Computed values

Within DFT-r2SCAN, In2AsBi [I-42d] is found to have an E_form of -0.22 eV/atom.
Within TASK, the (110) face of TaNbWRu [F-43m, No. 216] (9.0 Å thin film) is found to have an electron work function of 4.27 eV.
The (11-20) face of Zn2InSb2 [P-3m1, No. 164] (8.6 Å thin film) was studied in DFT-r2SCAN, where its N(E) within ~0.2 eV of EF equals 0.348 states/eV per atom.
TiW2NbO8 [Pmmm, No. 47] was studied in PBEsol+DMFT, where its largest lasting magnetic moment of any d shell in the paramagnetic regime equals 0.088 μB and its largest instantaneous d-shell magnetic moment equals 1.421 μB.
Within SOGGA, phosphorus on the nitrogen site in a sheet of HfNAt (1-in-8 replacement) (remark: doubtful) is found to have a CBM depth below vacuum of 4.02 eV.
Within DFT-HSE06, lead on the tin site (site 3 of 5) in ordered Sn0.875Ge0.125O [P4mm, No. 99] (1-in-14 replacement) is found to have a theoretical width of the largest electronic gap close to EF of 0.586 eV and a theoretical electronic gap between occupied and empty levels of 0.586 eV.
Within DFT-PBEsol, a neutral Al-on-Zr antisite (site 3 of 3) in Zr3Ta3Al2C4 [P3m1] (36-atom cell, from the pure elements) is found to have a formation energy E_f of 3.46 eV.
The (100) face of La6AgIn5 [Cmmm, No. 65] (8.2 Å thin film) was studied in DFT-r2SCAN, where its electron work function equals 3.35 eV.
Within DFT-PBEsol, the (010) face of NbVO5 [P21/m, No. 11] (3.7 Å thin film) is found to have a CBM depth below vacuum of 4.90 eV.
Within DFT-HSE06, gallium on the zinc site in Cu2ZnSnO4 [C2/m, No. 12] (1-in-4 replacement) is found to have an energy of substitution of 0.45 eV.
Hf4AgPd3Cu4 [I4mm, No. 107] was studied in MACE-MPA-0 (machine-learned potential), where its aggregate shear-wave velocity VS equals 2.168 km s⁻¹ and its Debye temperature (elastic) equals 284.1 K.
Within r2SCAN+D3(BJ), a sheet of ZrSn2S2Se4 [Cm] (1 layer) (remark: doubtful) is found to have an IP of 6.35 eV.
A neutral nitrogen-site vacancy (site 3 of 4) in Ga3AlN2P2 [P1, No. 1] (32-atom cell, μi = μi(pure element)) was studied in DFT-PBEsol (remark: doubtful: it relaxed to a cell whose proportions differ from the given one's by over 8%), where its formation energy E_f equals 2.04 eV.
Tellurium on the phosphorus site (next to 2 P and 2 W) in WP4 [C2/c, No. 15] (1-in-24 replacement) was studied in PET-MAD-S 1.6 (machine-learned potential), where its energy of substitution equals 2.08 eV.
The (110) face of TaPd [P4/nmm, No. 129] (9.3 Å thin film) was studied in DFT-HSE06, where its theoretical band-gap energy equals 0.00 eV.
A neutral nitrogen-site vacancy (next to 6 Ti) in Ti4NbCN4 [I4/mmm, No. 139] (50 atoms/cell) was studied in DFT-r2SCAN, where its average nearest-neighbor outward relaxation at the defect site equals 0.097 angstrom and its greatest distance moved by any host atom equals 0.110 angstrom.
Within r2SCAN+rVV10, the (100) surface of VCoGe [Pnma] (14.9 Å film) is found to have a theoretical band-gap energy of 0.00 eV.
Within DFT-PBEsol, a (010)-oriented film of NiCu2Al2 (~7 Å thick ({001} of the parent tetragonal lattice), outermost Al replaced by Sn) is found to have an electron work function of 4.44 eV.
Gold on the cobalt site (12-fold site) in Ti4Co7Ge3Si3 [R3m, No. 160] (1-in-14 replacement) was studied in BEEF-vdW, where its N(E) within ~0.4 eV of EF equals 0.841 states/eV per atom.
Within MACE-MPA-0 (machine-learned potential), iodine on the sulfur site (site 5 of 10) in Ta2NbMo2S10 [P1, No. 1] (1-in-20 replacement) (remark: doubtful: it includes the strain energy of another functional's geometry) is found to have an energy of substitution of 0.77 eV.
Within GAM, a neutral gallium-site vacancy (site 2 of 3) in ordered In0.25Ga0.75As [P3m1, No. 156] (32-atom cell, μi = μi(pure element)) (remark: doubtful: it includes the strain energy of another functional's geometry) is found to have a formation energy E_f of 2.55 eV.
Zn substituting for In in In2Si2O7 [Fd-3m] (1 in 8) was studied in DFT-r2SCAN, where its unit-cell edge length a equals 9.408 angstrom, its average distance from the dopant site to its 2 nearest neighbors equals 1.920 angstrom and its volume change per atom equals -0.744 %.
Within SevenNet-0 (machine-learned potential), Sc3RhGaAl2Sn2 [Amm2, No. 38] is found to have an E_form of -0.71 eV/atom.
The (11-20) face of Sc2Te3 [R-3, No. 148] (10.6 Å thin film) was studied in HSEsol, where its theoretical Eg^dir equals 1.253 eV.